Computed values

## nickel monoaluminide (NiAl) (Pm$\bar{3}$m), Fe dissolved, rich conditions defined by equilibrium with the elemental solids or by vacancy formation energies falling to zero, other intermetallic or compound phases disregarded
optB86b-vdW on r2SCAN geometries results
remark: the same calculation in r2SCAN missed its lab check; this route is in doubt
equilibrium activation energy of diffusion by Ni vacancies, from its most stable site (Ni-rich): 4.34 eV
equilibrium activation energy of diffusion by Ni vacancies, from its most stable site (Al-rich): 2.80 eV

## nickel monosilicide (NiSi) (Pnma), W dissolved, rich conditions defined by equilibrium with the elemental solids or by vacancy formation energies falling to zero, other intermetallic or compound phases disregarded
optB86b-vdW on r2SCAN geometries results
remark: the same calculation in r2SCAN missed its lab check
equilibrium activation energy of diffusion by Ni vacancies, from its most stable site (Ni-rich): 3.91 eV
equilibrium activation energy of diffusion by Ni vacancies, from its most stable site (Si-rich): 2.93 eV